HSE gives tetragonal titanium dioxide (P42/nmc) (keeping the HfO2 lattice) a theoretical minimum vertical band gap of 3.594 eV. Experimentally, unstrained TiO2 (anatase, I41/amd) has a smallest direct gap of 3.5 eV.
PBE+D3(BJ) predicts that trigonal NbPBr (P3m1) has a lattice parameter a of 3.394 Å, a cell length c of 6.023 Å, a ρ_calc of 5.631 g/cm³ and a mean nearest-neighbor separation of 2.543 Å.
PBE+U gives rutile vanadium dioxide (P42/mnm) a DOS within ~0.2 eV of EF of 0.638 states/eV per atom, a degree of spin polarisation around EF of 100 % and a maximum site-projected spin moment of 1.191 μB.
GGA-PBEsol predicts that orthorhombic BAl3As4 (Amm2) (atomic ordering with Imm2 symmetry) has a ρ_calc of 3.962 g/cm³, a mean nearest-neighbor separation of 2.276 Å, a lattice parameter a of 3.842 Å, a cell length b of 7.747 Å and a cell length c of 11.02 Å.